r2SCAN meta-GGA predicts that ScAl₁₄N₁₅ [Cmc2₁, No. 36] has a bulk elastic modulus of 205 GPa.